Simulation summary

| Formula | System | Functional | Remark | Electromechanical coupling kt² [%] |
|---|---|---|---|---|
| wz-GaN:Li,Zr with 4.17% Li and 8.33% Zr as percentages of all cation sites | fully relaxed Ga<sub>42</sub>Zr<sub>4</sub>Li<sub>2</sub>N<sub>48</sub> supercell, one special quasi-random structure | hybrid DFT (HSE06) | not checked against measurements | 3.2 |